Relaxed structures from a DFT study of Mg on Si's site at the C core of the basal 90° Shockley partial in SiC (P63mc)

They can include metastable forms and reference structures, such as a clean host or a free molecule. Learned potentials proposed many of the starting structures, and made any amorphous part.

The defect in the dipole's cell (C448MgSi447, charge -1, net moment 1 μB), relaxed in r2SCAN:
896
Lattice="19.5304 -20.1947 -1.4829 17.7455 20.1947 1.5496 0 0 12.3107" pbc="T T T"
C 7.006 -2.982 -0.082
Si 5.328 -2.254 -0.102
C 19.092 -17.971 -0.039
Si 20.89 -17.347 -0.041
C 20.978 -15.452 -0.015
C 15.686 -15.425 -0.016
Si 17.461 -14.802 -0.011
Si 22.774 -14.829 -0.009
C 17.497 -12.908 0.011
C 22.812 -12.921 0.019
Si 15.736 -12.276 0.013
Si 21.042 -12.287 0.018
Si 26.386 -12.305 0.039
C 10.428 -10.416 0.025
C 15.735 -10.397 0.034
C 21.05 -10.391 0.039
C 26.393 -10.385 0.049
Si 13.962 -9.779 0.034
Si 19.272 -9.761 0.041
Si 24.617 -9.744 0.048
C 8.647 -7.952 0.007
Si 10.419 -7.356 0.041
C 31.811 -5.314 0.026
Si 6.932 -4.852 -0.031
Si 28.178 -4.574 0.036
C 33.732 -2.811 -0.01
C 28.168 -2.6 0.001
Si 31.965 -2.149 -0.025
C 13.941 -7.901 0.054
C 19.25 -7.864 0.062
C 24.613 -7.826 0.065
C 29.972 -7.819 0.05
Si 15.696 -7.259 0.063
Si 21.022 -7.231 0.067
Si 26.398 -7.176 0.066
C 10.411 -5.508 0.067
C 15.645 -5.376 0.088
C 20.968 -5.339 0.089
C 26.382 -5.253 0.081
Si 12.138 -4.819 0.089
Si 17.393 -4.728 0.094
Si 22.738 -4.692 0.096
C 12.083 -2.936 0.14
C 17.28 -2.836 0.119
C 22.622 -2.799 0.127
Si 15.483 -2.219 0.13
Si 20.795 -2.187 0.122
Si 26.225 -2.075 0.133
C 20.581 -0.304 0.142
Si 18.775 0.323 0.133
Si 10.317 -2.411 0.165
C 15.263 -0.336 0.158
Si 13.435 0.278 0.205
Si 24.049 0.37 0.198
C 25.843 -0.219 0.302
C 9.888 -0.581 0.462
C 8.299 -0.562 1.102
C 29.618 -0.194 1.302
C 4.426 -2.885 1.444
Si 7.884 -2.387 1.446
Si 2.705 -2.216 1.448
C 2.913 -0.323 1.406
Si 4.74 0.292 1.364
Si 31.408 0.386 1.423
C 4.881 2.183 1.403
Si 6.725 2.755 1.44
Si 18.239 -17.334 1.503
C 23.649 -15.472 1.526
C 18.324 -15.442 1.524
Si 14.832 -14.777 1.526
Si 20.108 -14.814 1.528
C 14.856 -12.894 1.549
Si 7.765 -7.349 1.54
C 7.777 -5.496 1.523
C 30.996 -2.757 1.528
Si 34.665 -2.185 1.523
Si 29.207 -2.05 1.5
C 34.873 -0.292 1.486
Si 36.677 0.332 1.497
C 10.636 2.01 1.48
C 31.583 2.275 1.497
Si 33.357 2.882 1.509
Si 28.166 3.021 1.525
C 6.812 4.679 1.486
C 28.179 4.869 1.541
Si 29.948 5.451 1.538
C 8.623 7.252 1.535
C 12.209 9.788 1.546
Si 10.429 10.441 1.543
C 15.798 12.31 1.529
C 21.098 12.282 1.534
Si 17.582 12.931 1.527
Si 22.87 12.886 1.535
Si 12.241 12.976 1.527
C 17.641 14.824 1.504
C 22.906 14.76 1.511
Si 14.097 15.486 1.502
Si 19.431 15.451 1.499
C 19.547 17.347 1.466
Si 17.805 17.995 1.467
C 20.149 -12.913 1.552
C 25.487 -12.939 1.573
Si 13.091 -12.271 1.551
Si 18.383 -12.284 1.554
Si 23.714 -12.296 1.564
C 13.087 -10.406 1.569
C 18.387 -10.394 1.575
C 23.722 -10.387 1.582
Si 11.312 -9.806 1.567
Si 16.613 -9.765 1.577
Si 21.942 -9.755 1.582
Si 27.291 -9.745 1.592
C 11.301 -7.946 1.579
C 16.588 -7.876 1.598
C 21.927 -7.85 1.602
C 27.295 -7.813 1.601
Si 13.053 -7.298 1.595
Si 18.352 -7.243 1.604
Si 23.706 -7.208 1.607
Si 29.079 -7.169 1.589
C 13.019 -5.426 1.623
C 18.296 -5.356 1.628
C 23.664 -5.308 1.628
C 29.091 -5.232 1.576
Si 9.54 -4.915 1.608
Si 14.753 -4.754 1.633
Si 20.054 -4.714 1.633
Si 30.922 -4.659 1.562
Si 25.445 -4.645 1.631
C 21.254 2.229 1.649
C 26.431 2.39 1.639
Si 12.34 2.777 1.645
Si 17.709 2.837 1.644
Si 22.99 2.877 1.647
C 12.245 4.679 1.605
C 17.621 4.727 1.613
C 22.924 4.761 1.612
Si 8.629 5.312 1.574
Si 14.023 5.334 1.605
Si 19.382 5.365 1.609
Si 24.665 5.432 1.597
C 13.997 7.244 1.578
C 19.342 7.258 1.584
C 24.644 7.301 1.579
C 29.954 7.32 1.559
Si 12.207 7.873 1.571
Si 17.56 7.88 1.58
Si 22.87 7.895 1.58
Si 28.18 7.922 1.563
C 17.551 9.771 1.557
C 22.856 9.766 1.564
Si 15.775 10.407 1.551
Si 21.088 10.397 1.557
Si 26.397 10.381 1.567
C 9.553 -3.087 1.677
C 14.656 -2.864 1.667
C 19.937 -2.821 1.658
C 25.351 -2.744 1.669
Si 12.872 -2.265 1.69
Si 18.128 -2.202 1.659
Si 23.488 -2.157 1.67
C 17.928 -0.317 1.673
C 23.222 -0.279 1.723
Si 16.114 0.308 1.687
Si 21.422 0.338 1.685
C 15.953 2.201 1.654
C 12.592 -0.39 1.772
Si 10.722 0.171 1.903
Si 26.623 0.545 1.884
Si 7.435 0.216 2.752
Si 28.831 0.549 2.806
C 5.58 -0.391 2.875
C 7.466 2.039 2.934
C 19.093 -17.971 3.041
Si 20.892 -17.347 3.04
Si 6.931 -4.851 3.047
C 7.001 -2.981 2.995
Si 5.316 -2.263 2.974
C 32.233 -0.262 2.976
Si 2.063 0.319 2.956
Si 34.031 0.349 3.02
C 2.221 2.21 2.978
C 34.199 2.239 3.046
C 29.007 2.395 3.042
Si 4.038 2.822 2.97
Si 30.765 2.944 3.044
Si 5.932 5.33 3.026
C 14.973 14.842 3.044
C 20.284 14.804 3.044
Si 22.065 15.419 3.04
Si 16.775 15.465 3.039
C 16.89 17.362 3.012
C 20.978 -15.452 3.064
C 15.686 -15.424 3.061
Si 17.461 -14.802 3.067
Si 22.775 -14.83 3.069
C 17.497 -12.908 3.089
C 22.812 -12.921 3.097
Si 15.736 -12.276 3.091
Si 21.042 -12.288 3.096
Si 26.388 -12.308 3.122
C 10.428 -10.416 3.103
C 15.735 -10.397 3.111
C 21.05 -10.391 3.117
C 26.395 -10.387 3.127
Si 13.962 -9.779 3.112
Si 19.272 -9.761 3.118
Si 24.618 -9.745 3.125
C 8.647 -7.953 3.085
C 13.941 -7.901 3.132
C 19.25 -7.864 3.14
C 24.613 -7.827 3.142
C 29.972 -7.82 3.129
Si 10.419 -7.356 3.118
Si 15.696 -7.26 3.14
Si 21.022 -7.231 3.145
Si 26.398 -7.176 3.143
C 10.411 -5.509 3.144
C 31.811 -5.314 3.104
Si 28.178 -4.574 3.114
C 33.732 -2.811 3.068
C 28.168 -2.6 3.079
Si 31.965 -2.149 3.053
C 9.534 4.802 3.095
C 25.547 4.832 3.137
C 30.811 4.817 3.071
Si 11.302 5.315 3.131
Si 16.712 5.353 3.147
Si 22.033 5.382 3.147
Si 27.301 5.467 3.091
C 11.331 7.249 3.109
C 16.675 7.253 3.122
C 21.998 7.267 3.123
C 27.295 7.327 3.1
Si 9.53 7.859 3.091
Si 14.885 7.872 3.116
Si 20.221 7.883 3.12
Si 25.52 7.913 3.113
C 9.537 9.795 3.081
C 14.883 9.774 3.093
C 20.207 9.767 3.099
C 25.511 9.773 3.107
Si 13.104 10.419 3.086
Si 18.437 10.403 3.093
Si 23.737 10.386 3.1
C 13.126 12.333 3.069
C 18.456 12.298 3.07
C 23.738 12.258 3.08
Si 14.918 12.945 3.065
Si 20.232 12.917 3.068
C 15.646 -5.378 3.166
C 20.968 -5.339 3.167
C 26.382 -5.254 3.159
Si 12.138 -4.819 3.167
Si 17.393 -4.729 3.171
Si 22.738 -4.693 3.174
C 12.085 -2.938 3.217
C 17.282 -2.837 3.196
C 22.622 -2.799 3.205
Si 10.321 -2.402 3.245
Si 15.486 -2.221 3.208
Si 20.795 -2.187 3.2
Si 26.225 -2.075 3.211
C 15.268 -0.337 3.235
C 20.581 -0.304 3.219
Si 18.775 0.322 3.211
C 13.267 2.165 3.208
C 18.614 2.215 3.187
C 23.869 2.26 3.192
Mg 9.477 2.661 3.215
Si 15.03 2.817 3.19
Si 20.362 2.851 3.183
Si 25.571 2.971 3.176
C 14.943 4.71 3.151
C 20.28 4.738 3.153
Si 13.438 0.273 3.285
Si 24.049 0.37 3.275
C 25.842 -0.219 3.38
C 9.899 -0.564 3.555
C 8.31 -0.555 4.166
C 29.618 -0.194 4.38
Si 4.743 0.291 4.44
C 4.427 -2.884 4.528
Si 7.887 -2.385 4.517
Si 2.706 -2.216 4.528
C 2.915 -0.322 4.489
Si 31.408 0.387 4.501
C 4.894 2.181 4.516
Si 6.746 2.748 4.481
C 19.547 17.346 4.546
Si 17.805 17.995 4.546
C 17.996 19.89 4.518
Si 18.239 -17.333 4.582
C 23.651 -15.471 4.605
C 18.324 -15.441 4.602
Si 14.831 -14.776 4.604
Si 20.108 -14.813 4.606
C 14.855 -12.894 4.626
C 20.149 -12.913 4.63
Si 13.091 -12.271 4.629
Si 18.382 -12.283 4.632
Si 23.712 -12.297 4.641
C 13.087 -10.406 4.647
Si 11.312 -9.806 4.645
Si 7.765 -7.35 4.617
C 7.777 -5.496 4.6
Si 30.922 -4.659 4.64
C 30.996 -2.757 4.606
Si 34.666 -2.185 4.601
Si 29.207 -2.05 4.577
C 34.873 -0.292 4.564
Si 36.677 0.333 4.576
C 31.583 2.275 4.574
Si 33.356 2.882 4.587
Si 28.166 3.021 4.603
C 6.817 4.673 4.56
C 28.179 4.869 4.619
Si 8.636 5.302 4.61
Si 29.948 5.451 4.616
C 8.626 7.246 4.643
C 29.953 7.32 4.637
Si 12.207 7.872 4.645
Si 28.18 7.922 4.641
C 12.209 9.788 4.631
C 17.551 9.771 4.635
C 22.856 9.766 4.641
Si 10.429 10.441 4.619
Si 15.775 10.407 4.629
Si 21.088 10.397 4.634
Si 26.397 10.381 4.645
C 15.798 12.31 4.608
C 21.098 12.282 4.612
Si 17.582 12.931 4.605
Si 22.87 12.887 4.613
Si 12.241 12.976 4.606
C 17.641 14.823 4.582
C 22.904 14.761 4.589
Si 14.097 15.486 4.579
Si 19.431 15.45 4.578
C 25.484 -12.945 4.651
C 18.387 -10.394 4.653
C 23.724 -10.388 4.659
Si 16.613 -9.765 4.655
Si 21.942 -9.755 4.66
Si 27.291 -9.745 4.669
C 11.301 -7.946 4.657
C 16.588 -7.876 4.676
C 21.927 -7.85 4.68
C 27.295 -7.815 4.679
Si 13.053 -7.298 4.673
Si 18.352 -7.243 4.682
Si 23.706 -7.209 4.685
Si 29.079 -7.169 4.666
C 13.02 -5.426 4.701
C 18.296 -5.356 4.706
C 23.665 -5.309 4.706
C 29.091 -5.233 4.654
Si 9.54 -4.915 4.683
Si 14.754 -4.755 4.711
Si 20.054 -4.714 4.711
Si 25.445 -4.645 4.709
C 14.66 -2.867 4.745
C 19.937 -2.822 4.736
C 25.351 -2.745 4.747
Si 18.129 -2.202 4.737
Si 23.488 -2.157 4.748
C 15.953 2.201 4.734
C 21.254 2.229 4.727
C 26.431 2.39 4.717
Si 17.709 2.837 4.722
Si 22.99 2.877 4.725
C 12.243 4.671 4.68
C 17.621 4.727 4.691
C 22.924 4.761 4.69
Si 14.018 5.329 4.682
Si 19.382 5.365 4.687
Si 24.665 5.432 4.675
C 13.997 7.241 4.658
C 19.342 7.258 4.662
C 24.644 7.301 4.656
Si 17.56 7.88 4.657
Si 22.87 7.895 4.658
C 9.554 -3.087 4.751
Si 12.878 -2.268 4.766
C 12.606 -0.401 4.85
C 17.929 -0.318 4.752
C 23.222 -0.279 4.801
Si 16.115 0.308 4.766
Si 21.422 0.338 4.763
Si 12.329 2.756 4.755
C 10.659 2.007 4.895
Si 10.747 0.178 5.007
Si 26.623 0.545 4.961
Si 7.498 0.211 5.815
C 5.616 -0.362 5.948
Si 28.831 0.549 5.883
Si 5.33 -2.253 6.049
Si 2.064 0.321 6.035
C 7.688 2.104 6.026
C 19.092 -17.97 6.119
Si 20.891 -17.345 6.118
C 20.978 -15.45 6.141
C 15.686 -15.424 6.139
Si 17.46 -14.801 6.144
Si 22.775 -14.827 6.146
Si 6.932 -4.851 6.123
C 7.008 -2.981 6.071
C 33.732 -2.811 6.146
Si 31.964 -2.149 6.131
C 32.233 -0.262 6.054
Si 34.031 0.349 6.098
C 2.222 2.212 6.061
C 34.199 2.239 6.124
C 29.007 2.395 6.12
Si 4.038 2.824 6.052
Si 30.765 2.944 6.121
C 30.81 4.817 6.149
Si 5.933 5.327 6.097
C 13.126 12.333 6.148
C 18.456 12.298 6.148
Si 14.918 12.945 6.143
Si 20.232 12.917 6.146
C 14.973 14.842 6.122
C 20.285 14.804 6.122
Si 22.066 15.42 6.12
Si 16.776 15.465 6.117
C 16.89 17.362 6.091
C 17.497 -12.908 6.167
C 22.811 -12.92 6.175
Si 15.735 -12.276 6.169
Si 21.041 -12.287 6.174
Si 26.389 -12.318 6.196
C 10.428 -10.416 6.181
C 15.735 -10.397 6.189
C 21.05 -10.391 6.194
C 26.399 -10.395 6.205
Si 13.962 -9.779 6.19
Si 19.272 -9.761 6.196
Si 24.62 -9.749 6.203
C 8.647 -7.953 6.162
C 13.941 -7.901 6.21
C 19.25 -7.864 6.217
C 24.615 -7.829 6.22
C 29.973 -7.82 6.207
Si 10.419 -7.356 6.195
Si 15.696 -7.259 6.219
Si 21.022 -7.231 6.223
Si 26.399 -7.177 6.221
C 10.411 -5.51 6.221
C 15.646 -5.378 6.245
C 20.968 -5.339 6.245
C 26.382 -5.254 6.236
C 31.811 -5.314 6.182
Si 12.138 -4.82 6.245
Si 17.393 -4.728 6.25
Si 28.178 -4.574 6.191
C 28.168 -2.6 6.156
Si 9.573 2.68 6.215
C 9.533 4.624 6.184
C 14.945 4.712 6.229
C 20.28 4.738 6.231
C 25.547 4.832 6.214
Si 11.322 5.292 6.202
Si 16.713 5.355 6.225
Si 22.033 5.382 6.224
Si 27.301 5.467 6.169
C 11.311 7.224 6.185
C 16.675 7.253 6.2
C 21.998 7.267 6.201
C 27.295 7.327 6.178
Si 9.528 7.871 6.17
Si 14.885 7.871 6.192
Si 20.221 7.884 6.198
Si 25.52 7.913 6.191
C 9.538 9.797 6.162
C 14.883 9.774 6.172
C 20.208 9.767 6.177
C 25.511 9.773 6.185
Si 13.104 10.419 6.165
Si 18.437 10.403 6.17
Si 23.737 10.386 6.177
C 23.738 12.258 6.158
Si 22.738 -4.693 6.252
C 12.084 -2.939 6.294
C 17.282 -2.837 6.275
C 22.622 -2.799 6.283
Si 10.318 -2.412 6.323
Si 15.486 -2.22 6.286
Si 20.795 -2.187 6.278
Si 26.225 -2.075 6.288
C 15.27 -0.337 6.315
C 20.581 -0.304 6.298
Si 18.775 0.323 6.289
C 13.297 2.17 6.301
C 18.614 2.215 6.266
C 23.869 2.26 6.27
Si 15.044 2.819 6.276
Si 20.362 2.851 6.261
Si 25.571 2.971 6.254
Si 13.444 0.279 6.361
Si 24.049 0.37 6.353
C 25.843 -0.219 6.458
C 9.899 -0.591 6.627
C 8.309 -0.563 7.254
C 29.618 -0.194 7.457
Si 4.759 0.294 7.514
C 4.433 -2.877 7.602
Si 7.886 -2.392 7.598
Si 2.71 -2.213 7.604
C 2.926 -0.319 7.564
C 34.873 -0.291 7.642
Si 31.408 0.387 7.578
C 4.933 2.184 7.578
Si 6.782 2.767 7.575
C 6.82 4.676 7.641
C 19.548 17.347 7.625
Si 17.806 17.995 7.624
C 17.997 19.89 7.598
Si 18.236 -17.332 7.658
C 23.653 -15.471 7.68
C 18.323 -15.44 7.679
Si 14.831 -14.776 7.682
Si 20.107 -14.811 7.683
C 14.855 -12.894 7.704
C 20.148 -12.912 7.707
C 25.486 -12.944 7.727
Si 13.091 -12.271 7.706
Si 18.382 -12.283 7.709
Si 23.712 -12.296 7.719
C 13.087 -10.406 7.724
C 18.387 -10.394 7.73
C 23.724 -10.388 7.737
Si 11.312 -9.806 7.723
Si 16.613 -9.765 7.732
Si 21.942 -9.755 7.738
Si 27.291 -9.748 7.747
C 11.301 -7.946 7.735
Si 7.765 -7.351 7.695
Si 29.079 -7.169 7.744
C 7.776 -5.497 7.678
C 29.091 -5.233 7.732
Si 30.922 -4.658 7.718
C 30.996 -2.757 7.684
Si 34.666 -2.185 7.679
Si 29.206 -2.05 7.655
Si 36.677 0.333 7.653
C 31.582 2.275 7.652
Si 33.355 2.882 7.664
Si 28.166 3.021 7.681
C 28.179 4.869 7.696
Si 8.63 5.282 7.703
Si 29.948 5.451 7.693
C 8.636 7.22 7.707
C 13.993 7.239 7.734
C 19.342 7.258 7.74
C 24.644 7.301 7.734
C 29.954 7.32 7.714
Si 12.202 7.862 7.722
Si 17.56 7.88 7.735
Si 22.87 7.895 7.736
Si 28.18 7.922 7.719
C 12.207 9.78 7.706
C 17.551 9.771 7.713
C 22.856 9.766 7.719
Si 10.43 10.441 7.698
Si 15.776 10.407 7.706
Si 21.088 10.397 7.712
Si 26.397 10.38 7.722
C 15.799 12.31 7.685
C 21.098 12.282 7.69
Si 17.583 12.931 7.683
Si 22.87 12.887 7.691
Si 12.241 12.976 7.683
C 17.641 14.824 7.66
C 22.906 14.761 7.667
Si 14.097 15.486 7.657
Si 19.432 15.451 7.656
C 16.588 -7.876 7.754
C 21.927 -7.85 7.758
C 27.295 -7.816 7.756
Si 13.053 -7.298 7.751
Si 18.352 -7.243 7.76
Si 23.707 -7.21 7.762
C 13.019 -5.426 7.779
C 18.296 -5.356 7.784
C 23.665 -5.31 7.784
Si 9.539 -4.92 7.762
Si 14.752 -4.752 7.788
Si 20.054 -4.714 7.789
Si 25.445 -4.645 7.786
C 9.552 -3.095 7.831
C 14.653 -2.861 7.822
C 19.937 -2.822 7.814
C 25.351 -2.745 7.824
Si 12.867 -2.259 7.842
Si 18.128 -2.202 7.815
Si 23.488 -2.157 7.826
C 17.929 -0.317 7.831
Si 16.115 0.309 7.845
Si 21.422 0.338 7.84
C 10.517 2.082 7.838
C 15.96 2.201 7.818
C 21.255 2.229 7.804
C 26.431 2.39 7.795
Si 12.314 2.764 7.807
Si 17.713 2.838 7.803
Si 22.99 2.877 7.803
C 12.241 4.67 7.759
C 17.622 4.727 7.769
C 22.924 4.761 7.767
Si 14.022 5.329 7.759
Si 19.383 5.366 7.765
Si 24.665 5.432 7.752
C 12.584 -0.379 7.925
C 23.222 -0.279 7.878
Si 26.623 0.545 8.039
Si 10.706 0.185 8.058
Si 7.493 0.208 8.9
C 5.616 -0.36 9.028
Si 28.831 0.549 8.961
Si 5.33 -2.252 9.129
C 32.232 -0.262 9.131
Si 2.069 0.322 9.11
C 7.68 2.106 9.117
C 2.232 2.213 9.132
Si 4.052 2.825 9.124
C 19.091 -17.97 9.192
Si 20.888 -17.345 9.189
C 20.977 -15.45 9.216
C 15.686 -15.424 9.217
Si 17.46 -14.801 9.222
Si 22.774 -14.827 9.223
C 17.497 -12.908 9.245
Si 15.735 -12.276 9.247
C 8.647 -7.953 9.24
Si 6.932 -4.852 9.202
C 7.007 -2.981 9.151
C 33.731 -2.811 9.224
C 28.168 -2.6 9.234
Si 31.964 -2.149 9.209
Si 34.03 0.349 9.175
C 34.197 2.24 9.201
C 29.007 2.395 9.198
Si 30.765 2.944 9.199
C 30.81 4.817 9.227
Si 5.931 5.331 9.182
Si 27.301 5.467 9.246
Si 9.529 7.863 9.246
C 9.537 9.791 9.236
C 14.883 9.773 9.249
Si 13.104 10.416 9.241
Si 18.438 10.404 9.248
C 13.126 12.33 9.224
C 18.457 12.299 9.225
C 23.738 12.257 9.236
Si 14.918 12.944 9.22
Si 20.233 12.918 9.224
C 14.973 14.842 9.2
C 20.287 14.806 9.2
Si 22.068 15.423 9.196
Si 16.776 15.465 9.195
C 16.89 17.363 9.169
C 22.811 -12.92 9.251
Si 21.04 -12.287 9.251
Si 26.387 -12.315 9.275
C 10.428 -10.416 9.258
C 15.735 -10.397 9.267
C 21.05 -10.39 9.272
C 26.398 -10.394 9.283
Si 13.962 -9.779 9.268
Si 19.272 -9.76 9.274
Si 24.619 -9.748 9.281
C 13.941 -7.901 9.287
C 19.25 -7.864 9.295
C 24.615 -7.829 9.298
C 29.973 -7.82 9.283
Si 10.419 -7.357 9.274
Si 15.696 -7.259 9.296
Si 21.022 -7.231 9.3
Si 26.399 -7.177 9.298
C 10.412 -5.51 9.299
C 15.645 -5.376 9.322
C 20.969 -5.339 9.323
C 26.382 -5.254 9.314
C 31.811 -5.314 9.259
Si 12.137 -4.818 9.322
Si 17.392 -4.728 9.327
Si 22.738 -4.693 9.329
Si 28.178 -4.574 9.269
C 18.619 2.215 9.344
C 23.87 2.26 9.348
Si 9.538 2.698 9.302
Si 15.028 2.817 9.345
Si 20.365 2.852 9.339
Si 25.571 2.971 9.332
C 9.526 4.629 9.272
C 14.941 4.709 9.306
C 20.281 4.738 9.308
C 25.547 4.832 9.292
Si 11.321 5.293 9.287
Si 16.712 5.353 9.302
Si 22.033 5.382 9.302
C 11.311 7.22 9.265
C 16.673 7.252 9.277
C 21.998 7.268 9.278
C 27.295 7.327 9.256
Si 14.884 7.871 9.27
Si 20.221 7.884 9.275
Si 25.52 7.913 9.269
C 20.208 9.767 9.254
C 25.511 9.772 9.262
Si 23.737 10.386 9.255
C 12.083 -2.935 9.371
C 17.279 -2.836 9.352
C 22.622 -2.799 9.36
Si 10.317 -2.407 9.396
Si 15.482 -2.218 9.363
Si 20.795 -2.187 9.355
Si 26.225 -2.075 9.366
C 15.261 -0.334 9.392
C 20.582 -0.304 9.375
Si 13.429 0.279 9.439
Si 18.776 0.323 9.367
Si 24.049 0.37 9.431
C 13.255 2.17 9.364
C 25.843 -0.219 9.535
C 9.898 -0.576 9.696
C 8.307 -0.559 10.334
C 29.618 -0.194 10.535
C 2.924 -0.319 10.641
Si 4.755 0.294 10.596
Si 18.238 -17.333 10.735
C 4.432 -2.877 10.68
Si 7.887 -2.389 10.678
Si 2.709 -2.213 10.682
Si 29.207 -2.05 10.733
C 34.873 -0.291 10.718
Si 36.677 0.333 10.729
Si 31.408 0.387 10.656
C 4.926 2.184 10.656
C 31.582 2.275 10.73
Si 6.77 2.769 10.667
Si 33.356 2.882 10.742
C 6.816 4.679 10.721
C 17.642 14.824 10.738
C 22.906 14.762 10.745
Si 14.097 15.486 10.735
Si 19.433 15.452 10.733
C 19.55 17.348 10.701
Si 17.807 17.996 10.701
C 18 19.891 10.673
C 23.648 -15.47 10.756
C 18.324 -15.441 10.757
Si 14.832 -14.777 10.76
Si 20.108 -14.813 10.761
C 14.856 -12.894 10.782
C 20.149 -12.913 10.785
C 25.482 -12.941 10.804
Si 13.091 -12.271 10.784
Si 18.382 -12.283 10.787
Si 23.711 -12.296 10.796
C 13.087 -10.406 10.802
C 18.387 -10.394 10.808
C 23.723 -10.387 10.815
Si 11.312 -9.806 10.801
Si 16.613 -9.765 10.81
Si 21.942 -9.755 10.815
Si 27.291 -9.744 10.826
C 11.301 -7.946 10.813
C 16.588 -7.876 10.831
C 21.927 -7.85 10.835
C 27.295 -7.814 10.833
Si 7.766 -7.35 10.773
Si 13.053 -7.297 10.828
Si 18.352 -7.243 10.837
Si 23.706 -7.209 10.84
Si 29.079 -7.169 10.821
C 7.777 -5.496 10.756
C 29.091 -5.233 10.809
Si 9.54 -4.918 10.839
Si 30.922 -4.659 10.795
C 30.996 -2.757 10.761
Si 34.665 -2.185 10.755
Si 28.166 3.021 10.758
C 12.239 4.673 10.839
C 17.621 4.727 10.846
C 22.924 4.761 10.845
C 28.179 4.869 10.774
Si 8.625 5.29 10.793
Si 14.022 5.33 10.839
Si 19.383 5.365 10.842
Si 24.665 5.432 10.83
Si 29.948 5.451 10.771
C 8.634 7.224 10.783
C 13.993 7.24 10.812
C 19.342 7.258 10.817
C 24.644 7.301 10.812
C 29.954 7.32 10.792
Si 12.202 7.863 10.804
Si 17.56 7.88 10.812
Si 22.87 7.894 10.813
Si 28.18 7.922 10.796
C 12.207 9.781 10.782
C 17.551 9.771 10.79
C 22.856 9.766 10.797
Si 10.429 10.442 10.774
Si 15.776 10.407 10.784
Si 21.088 10.397 10.79
Si 26.397 10.38 10.8
C 15.799 12.31 10.762
C 21.099 12.283 10.767
Si 17.583 12.932 10.76
Si 22.87 12.887 10.769
Si 12.241 12.977 10.76
C 13.019 -5.425 10.856
C 18.295 -5.356 10.861
C 23.665 -5.309 10.861
Si 14.751 -4.752 10.866
Si 20.054 -4.714 10.866
Si 25.445 -4.645 10.864
C 9.554 -3.089 10.906
C 14.652 -2.86 10.9
C 19.936 -2.821 10.891
C 25.352 -2.745 10.902
Si 12.866 -2.259 10.921
Si 18.128 -2.202 10.892
Si 23.488 -2.157 10.903
C 17.927 -0.317 10.907
Si 16.113 0.309 10.92
Si 21.423 0.338 10.918
C 10.51 2.085 10.891
C 15.955 2.201 10.885
C 21.256 2.229 10.883
C 26.431 2.39 10.872
Si 12.31 2.769 10.889
Si 17.712 2.837 10.875
Si 22.991 2.877 10.881
C 12.579 -0.377 11.006
C 23.222 -0.278 10.956
Si 10.699 0.186 11.141
Si 26.623 0.545 11.117
Si 7.486 0.211 11.986
Si 28.831 0.549 12.039
C 5.61 -0.362 12.109
C 32.233 -0.262 12.209
Si 2.062 0.321 12.186
C 7.668 2.107 12.198
C 2.216 2.212 12.202
Si 4.028 2.826 12.196
C 16.89 17.363 12.245
Si 34.031 0.349 12.252
C 34.199 2.239 12.278
C 29.007 2.395 12.275
Si 30.765 2.944 12.277
C 30.811 4.817 12.305
Si 5.928 5.331 12.267
Si 27.301 5.467 12.324
C 11.309 7.226 12.345
C 27.295 7.327 12.334
Si 9.526 7.875 12.324
Si 14.886 7.873 12.348
Si 25.52 7.913 12.347
C 9.538 9.8 12.311
C 14.883 9.774 12.325
C 20.208 9.767 12.332
C 25.511 9.773 12.34
Si 13.104 10.42 12.318
Si 18.437 10.403 12.326
Si 23.737 10.386 12.333
C 13.126 12.333 12.301
C 18.456 12.299 12.303
C 23.738 12.258 12.313
Si 14.918 12.945 12.298
Si 20.233 12.918 12.301
C 14.973 14.842 12.277
C 20.286 14.806 12.277
Si 22.068 15.423 12.274
Si 16.776 15.465 12.272
C 13.281 2.172 12.426
C 18.614 2.215 12.42
C 23.87 2.26 12.426
Si 9.523 2.709 12.38
Si 15.041 2.821 12.417
Si 20.362 2.851 12.416
Si 25.571 2.971 12.409
C 9.523 4.637 12.351
C 14.945 4.712 12.383
C 20.28 4.738 12.386
C 25.547 4.832 12.37
Si 11.319 5.297 12.371
Si 16.714 5.355 12.379
Si 22.033 5.382 12.38
C 16.675 7.253 12.354
C 21.998 7.267 12.356
Si 20.221 7.884 12.353
C 17.996 19.89 13.749
